DFT results

[r²SCAN+rVV10] clean low-quartz SiO2(0001) terminated by siloxane bridges, band of the N-C stretch of CH3 bonded to N (mixed with the C-C stretch of CH3 bonded to C; N-C stretch of CH2 bonded to C and N; 5 modes per cell) at the reacting site after the step Hf(NEtMe)4 → Hf(NEtMe)3* + NEtMe*, A_cell = 1.4 nm² (remark: such values missed their lab check in r2SCAN+rVV10; the product may have lower forms): intensity-weighted mean harmonic frequency = 995 1/cm